We ran DFT (PBEsol) on Ir13Al12Si16 (Pm-3m, No. 221) and found that its volume is 14.9 Å³/atom.

When KZr3O2N2 (P63mc, No. 186) is calculated with DFT (PBEsol), the volume is 12.8 Å³/atom.